Simulation summary

dielectric-dependent range-separated hybrid r2SCAN predicts that P on Cl's site in free-standing monolayer BiOCl (remark: one charge is never the lowest in HSE06 (negative U); such values missed their lab check) has an ε(2-/-) − E$_{v}$ of 3.09 eV, an E$_{c}$ − ε(2-/-) of 1.84 eV and a (-1/-2) charge transition level relative to the vacuum level of -5.72 eV.

HSE06 gives a missing Si atom close to the Si$_{3}$N$_{4}$/Si(111) heterointerface (1.7 Å on the Si side of interface 1, site bonded to 4 Si atoms) (remark: one site in one model; one charge is only metastable; the defect moves or rebonds away from this site; this method missed its lab check; includes rebonding) a defect level for the vertical transition from charge +1 to 0, measured from the silicon valence band edge of 1.21 eV, a reorganization energy in the final charge state, q = +1 → 0 of 1.82 eV and a mass-weighted atomic displacement on charge capture or emission, ΔQ (+1/0) of 4.5 amu^½ Å.

HSE06 at r2SCAN's lattice predicts that C on O's site in HfZrO4 in Pc (polar orthorhombic phase, Hf and Zr in alternate (001) planes, charge +3, at a 4-fold site of O, C1 symmetry, local vibrational mode: the highest of 2) (remark: its lab check passed, but had no case like this) has a harmonic vibrational wavenumber of 1101 1/cm.

rev-vdW-DF2 predicts that solid La(C12H19N2)3 (C12H19N2 has SMILES CC(C)N=C(C#CC1CC1)[N-]C(C)C) (hypothetical molecular crystal isostructural with the Ho analogue, space group P$\bar{1}$, 2 f.u. per primitive cell, ordered approximation to a disordered crystal) has a mean r(La–N) of 2.524 Å, a closest intermolecular H···H contact of 2.09 Å, a closest intermolecular C···H contact of 2.69 Å and a closest intermolecular C···C contact of 3.48 Å.

HSE06 ΔSCF on r2SCAN+rVV10 geometries gives a C atom (bonded to N and 3 C) of intact adsorbed Ta(NtBu)(NEt2)3 on amorphous Al2O3 with 7.2 OH per nm² (coverage 0.45 per nm²) (remark: not checked against measurements; one small patch, and a learned potential made the glass; the surface is metastable, as it has a lower form; at best metastable, as a reacted form is lower) a core-level C 1s binding-energy shift (relative to C bonded to N and 3 C in gaseous Ta(NtBu)(NEt2)3) of -0.50 eV.

rev-vdW-DF2//r2SCAN+rVV10 gives the etch step *TaCl + *Cl → TaCl2(g) (the Ta is an adatom, and takes Cl from the terrace) on Ta(110) with 0.8×10¹⁴ Cl/cm² on its terrace (1.23 nm² slab cell) (remark: not checked against measurements; a higher saddle may lie on the way; its electronic state is in doubt) an activation energy E$_{a}$ of 0.24 eV.

optB88-vdW//rev-vdW-DF2 gives the elementary step SiCl$_{4}$* → SiCl$_{3}$* + Cl* on NiSi(111) (Ni/Si termination) precovered with 1.9 ethylcyclopentadienyl (EtCp) per nm² (slab cell with a surface area of 1.54 nm²) (remark: the same calculation in rev-vdW-DF2 missed its lab check on clean surfaces' barriers; the clean surface's cell may differ in width) a difference in gas-referenced transition-state energy between the covered and clean surfaces (covered − clean) of -0.11 eV.

r²SCAN gives the As_Ga substitutional defect near the HfO$_{2}$/GaAs(110) interface (GaAs side of interface 2, 4.9 Å in, lower GaAs (110) face against HfO$_{2}$, 4 As first neighbours) (remark: one site in one model; the same calculation in HSE06 missed its lab check) a U_eff (q = +1) of 0.40 eV, a U_eff (q = 0) of 0.92 eV and a U_eff (q = -1) of -0.60 eV.